Q: What does r2SCAN give for BaSO4 (space group Cmcm)?
A: The theoretical density is 3.825 g cm⁻³, the mean nearest-neighbour distance is 1.682 Å, the cell length a is 7.594 Å, the b-axis length is 6.869 Å, the cell length c is 7.768 Å and the average Ba-site bond length (8 nearest neighbors) is 2.774 Å.
Experiment gives BaSO4 (orthorhombic, Pnma) a density of 4.5 g/cm³ (298 K).

Q: What does PBEsol give for WInO3 (space group Pm-3m) (started as R3c)?
A: The theoretical density is 9.263 g cm⁻³, the mean nearest-neighbour distance is 2.145 Å, the cell length a is 3.961 Å and the closest interatomic contact involving tungsten is 1.980 Å.

Task: estimate the r2SCAN result for Y4PO4I (space group C2/m).
Answer: theoretical density 5.223 g cm⁻³, mean nearest-neighbour distance 2.398 Å, cell length a 12.65 Å, b-axis length 3.856 Å, cell length c 7.812 Å and lattice parameter β (conventional cell) 105.4 deg

Task: estimate the PBE+D3(BJ) result for BiGaInBr (space group P6_3mc).
Answer: theoretical density 5.914 g cm⁻³, mean nearest-neighbour distance 2.773 Å, cell length a 4.885 Å, cell length c 12.86 Å and average Br-site bond length (3 nearest neighbors) 2.821 Å

Q: What does PBE give for Zn2Mn3Cr3C2 (space group P-4m2)?
A: The theoretical density is 6.782 g cm⁻³, the mean nearest-neighbour distance is 2.096 Å, the cell length a is 3.881 Å and the cell length c is 7.729 Å.

Task: estimate the PBEsol result for InPb2 (space group I4/mmm).
Answer: theoretical density 10.19 g cm⁻³, mean nearest-neighbour distance 3.355 Å, cell length a 4.099 Å, cell length c 10.27 Å and average Pb-site bond length (14 nearest neighbors) 3.585 Å

Task: estimate the PBE result for SnSiO4 (space group C222_1).
Answer: theoretical density 3.344 g cm⁻³, mean nearest-neighbour distance 1.693 Å, cell length a 7.430 Å, b-axis length 7.442 Å, cell length c 7.572 Å and average Sn-site bond length (4 nearest neighbors) 1.957 Å

Q: What does PBEsol give for PdP2 (space group C2/c)?
A: The theoretical density is 5.679 g cm⁻³, the mean nearest-neighbour distance is 2.251 Å, the cell length a is 6.778 Å, the b-axis length is 5.848 Å, the cell length c is 5.860 Å and the lattice parameter β (conventional cell) is 122.0 deg.
In the lab, it shows a density of 5.631 g/cm³ (NiP2 type, calculated from the unit cell).

Q: What does PBEsol give for ZnFeTe2 (space group R3m) (remark: not the ground state)?
A: The theoretical density is 5.838 g cm⁻³, the mean nearest-neighbour distance is 2.573 Å, the cell length a is 4.219 Å, the cell length c is 20.84 Å and the average Fe-site bond length (4 nearest neighbors) is 2.561 Å.

Task: estimate the PBEsol result for TaCuO3 (space group Cmcm).
Answer: theoretical density 6.519 g cm⁻³, mean nearest-neighbour distance 1.896 Å, cell length a 7.279 Å, b-axis length 7.472 Å, cell length c 5.479 Å and average Cu-site bond length (4 nearest neighbors) 2.123 Å

Task: estimate the PBEsol result for GaInN2 (space group P-4m2).
Answer: theoretical density 6.644 g cm⁻³, mean nearest-neighbour distance 2.014 Å, cell length a 3.335 Å, cell length c 4.777 Å and average N-site bond length (4 nearest neighbors) 2.054 Å

Q: What does r2SCAN+D3(BJ) give for trigonal Se (space group P3_121)?
A: The theoretical density is 4.854 g cm⁻³, the mean nearest-neighbour distance is 2.384 Å, the cell length c is 5.021 Å and the closest interatomic contact involving selenium is 2.384 Å.
Experiment gives it a density of 4.79 g/cm³ (α, blue, hexagonal, 293 K) and a = 4.366, c = 4.954 Å (γ, A8, 298 K).

Q: What does PBEsol give for Sr3Hf2TiO9 (space group P-3m1)?
A: The theoretical density is 6.874 g cm⁻³, the mean nearest-neighbour distance is 2.156 Å, the cell length a is 5.694 Å, the cell length c is 6.983 Å and the average Ti-site bond length (6 nearest neighbors) is 1.953 Å.

Task: estimate the PBE result for In2PAs (space group P-4m2).
Answer: theoretical density 4.973 g cm⁻³, mean nearest-neighbour distance 2.615 Å, cell length a 4.294 Å, cell length c 6.076 Å and average In-site bond length (4 nearest neighbors) 2.630 Å

Q: What does PBEsol give for Cd3Se2Te (space group I4/mmm)?
A: The theoretical density is 7.179 g cm⁻³, the mean nearest-neighbour distance is 2.794 Å, the cell length a is 4.071 Å, the cell length c is 17.38 Å and the average Cd-site bond length (6 nearest neighbors) is 2.886 Å.

Q: What does PBE give for Ti2HfPb3O9 (space group P4mm)?
A: The theoretical density is 8.048 g cm⁻³, the mean nearest-neighbour distance is 2.034 Å, the cell length a is 3.916 Å and the average Hf-site bond length (5 nearest neighbors) is 2.034 Å.

Task: estimate the PBEsol result for Cd2Be2SeTe3 (space group C2).
Answer: theoretical density 5.663 g cm⁻³, mean nearest-neighbour distance 2.422 Å, cell length a 12.87 Å, b-axis length 6.010 Å, cell length c 5.985 Å and lattice parameter β (conventional cell) 116.8 deg

Q: What does PBE give for AlLaO3 (space group P3m1)?
A: The theoretical density is 5.124 g cm⁻³, the mean nearest-neighbour distance is 2.045 Å, the cell length a is 3.546 Å, the cell length c is 6.367 Å and the average Al-site bond length (4 nearest neighbors) is 1.985 Å.
In the lab, AlLaO3 (perovskite, R-3c) shows a density of 6.532 g/cm³ (from unit-cell volume).

Task: estimate the PBEsol result for TiW3C2 (space group P63/mmc).
Answer: theoretical density 13.74 g cm⁻³, mean nearest-neighbour distance 2.248 Å, cell length a 3.007 Å, cell length c 19.25 Å and average Ti-site bond length (12 nearest neighbors) 2.945 Å

Q: What does PBEsol give for Sc2TiN2O2 (space group P-6m2)?
A: The theoretical density is 4.036 g cm⁻³, the mean nearest-neighbour distance is 2.065 Å, the cell length a is 3.193 Å, the cell length c is 9.219 Å and the average Ti-site bond length (3 nearest neighbors) is 1.843 Å.

Task: estimate the PBE result for SnGe3HfSiAs8 (space group Pm).
Answer: theoretical density 4.999 g cm⁻³, mean nearest-neighbour distance 2.478 Å, cell length a 9.858 Å, b-axis length 3.839 Å, cell length c 10.68 Å and lattice parameter β (conventional cell) 110.1 deg

Q: What does PBE+D3(BJ) give for In2Sb2SeTe5 (space group Cm)?
A: The theoretical density is 6.606 g cm⁻³, the mean nearest-neighbour distance is 2.913 Å, the cell length a is 19.61 Å, the b-axis length is 4.205 Å, the cell length c is 7.308 Å and the lattice parameter β (conventional cell) is 96.85 deg.

Q: What does PBEsol give for InGa2AlO6 (space group R3) (R3 order with 23% unlike pairs)?
A: The theoretical density is 6.172 g cm⁻³, the mean nearest-neighbour distance is 1.933 Å, the cell length a is 5.065 Å and the cell length c is 27.41 Å.

Q: What does PBEsol give for SnAl2BaO6 (space group R32)?
A: The theoretical density is 6.090 g cm⁻³, the mean nearest-neighbour distance is 2.002 Å, the cell length a is 5.353 Å and the cell length c is 13.38 Å.